Simulation summary

We ran PBEsol+DMFT on Ta2RuCo3 (P63/mmc, #194) and found that its long-time d-shell moment in the paramagnet (maximum over sites) is 0.256 μ_B and its max. instantaneous d moment is 1.517 μ_B.

We ran PBEsol+DMFT on neutral antisite Al on the Ru sublattice (next to 8 Al, 1 Co and 5 Ru) in Ru2CoCu2Al5 (P4mm, #99) (40-atom cell) and found that its long-time d-shell moment in the paramagnet (maximum over sites) is 0.297 μ_B and its max. instantaneous d moment is 1.368 μ_B.

When BaFeCoP2 (I-4m2) is calculated with PBEsol+DMFT, the long-time d-shell moment in the paramagnet (maximum over sites) is 0.180 μ_B and the max. instantaneous d moment is 1.716 μ_B.

We ran PBEsol+DMFT on Ag substituting for Ru in RuRh5Ni2 (I4/mmm) (1 in 4) and found that its long-time d-shell moment in the paramagnet (maximum over sites) is 0.418 μ_B and its max. instantaneous d moment is 1.656 μ_B.

We ran PBEsol+DMFT on La2RuIrP2O2 (P-4m2, #115) and found that its long-time d-shell moment in the paramagnet (maximum over sites) is 0.047 μ_B and its max. instantaneous d moment is 1.443 μ_B.

We ran PBEsol+DMFT on ordered Ta0.75Nb0.25Fe3 (Im-3m, #229) and found that its long-time d-shell moment in the paramagnet (maximum over sites) is 0.745 μ_B, its max. instantaneous d moment is 1.894 μ_B and its m*/m_band is 2.102.

When Mn3FeP2 (Pmc21, #26) is calculated with PBEsol+DMFT, the long-time d-shell moment in the paramagnet (maximum over sites) is 1.989 μ_B and the max. instantaneous d moment is 2.649 μ_B.

When Co on the Fe site in Hf2FeIn (P4/mmm, #123) (25% Co) is calculated with PBEsol+DMFT, the long-time d-shell moment in the paramagnet (maximum over sites) is 0.595 μ_B and the max. instantaneous d moment is 1.707 μ_B.

We ran PBEsol+DMFT on MgRh3In2 (Cmmm, #65) and found that its long-time d-shell moment in the paramagnet (maximum over sites) is 0.050 μ_B, its max. instantaneous d moment is 1.112 μ_B and its m*/m_band is 1.124.

We ran PBEsol+DMFT on MgCdCuZn3O6 (P3, #143) and found that its long-time d-shell moment in the paramagnet (maximum over sites) is 0.945 μ_B and its max. instantaneous d moment is 0.976 μ_B.

We ran PBEsol+DMFT on As on the Al site in A15 V3Al (12.5% As) and found that its long-time d-shell moment in the paramagnet (maximum over sites) is 0.401 μ_B and its max. instantaneous d moment is 1.922 μ_B.

We ran PBEsol+DMFT on the VFePt2 (100) surface (Pmmn, #59) (8.6 Å film) and found that its long-time d-shell moment in the paramagnet (maximum over sites) is 2.510 μ_B and its max. instantaneous d moment is 2.758 μ_B.

We ran PBEsol+DMFT on Hf2ZrNbS8 (P3m1) and found that its long-time d-shell moment in the paramagnet (maximum over sites) is 0.271 μ_B and its max. instantaneous d moment is 1.692 μ_B.

We ran PBEsol+DMFT on P on the B site in hexagonal TiB2 (1 in 16) and found that its long-time d-shell moment in the paramagnet (maximum over sites) is 0.095 μ_B and its max. instantaneous d moment is 1.564 μ_B.

We ran PBEsol+DMFT on a neutral I vacancy (site 2 of 2) in NbCl2I2 (Immm) (40-atom cell) and found that its long-time d-shell moment in the paramagnet (maximum over sites) is 0.293 μ_B and its max. instantaneous d moment is 1.599 μ_B.

When ZrV3Mo2N6 (P3m1, #156) is calculated with PBEsol+DMFT, the long-time d-shell moment in the paramagnet (maximum over sites) is 0.402 μ_B and the max. instantaneous d moment is 1.741 μ_B.

We ran PBEsol+DMFT on a 2D sheet of MnTe2 (P-3m1, #164) (1 layer) and found that its long-time d-shell moment in the paramagnet (maximum over sites) is 3.167 μ_B and its max. instantaneous d moment is 3.390 μ_B.

When SrRh3Zn2 (P6/mmm, #191) is calculated with PBEsol+DMFT, the long-time d-shell moment in the paramagnet (maximum over sites) is 0.147 μ_B, the max. instantaneous d moment is 1.106 μ_B and the m*/m_band is 1.281.

When Fe3Al4 (C2/m, #12) is calculated with PBEsol+DMFT, the long-time d-shell moment in the paramagnet (maximum over sites) is 1.470 μ_B and the max. instantaneous d moment is 2.106 μ_B.

When the NbMo2 (10-10) surface (P-3m1, #164) (11.6 Å film) is calculated with PBEsol+DMFT, the long-time d-shell moment in the paramagnet (maximum over sites) is 0.155 μ_B, the max. instantaneous d moment is 1.822 μ_B and the m*/m_band is 1.115.

When a film with its surfaces parallel to the (100) planes of TaSiP (about 8 Å thick (on the ordered crystal's own axes), with V for the outermost Ta) is calculated with PBEsol+DMFT, the long-time d-shell moment in the paramagnet (maximum over sites) is 0.595 μ_B, the max. instantaneous d moment is 1.982 μ_B and the m*/m_band is 1.383.

We ran PBEsol+DMFT on Rb2PdSe2 (Immm, #71) and found that its long-time d-shell moment in the paramagnet (maximum over sites) is 0.020 μ_B and its max. instantaneous d moment is 0.771 μ_B.

We ran PBEsol+DMFT on Mg2Ni3As (R-3m, #166) and found that its long-time d-shell moment in the paramagnet (maximum over sites) is 0.055 μ_B and its max. instantaneous d moment is 0.935 μ_B.

When BaRu2O6 (P-31m, #162) is calculated with PBEsol+DMFT, the long-time d-shell moment in the paramagnet (maximum over sites) is 0.726 μ_B and the max. instantaneous d moment is 1.825 μ_B.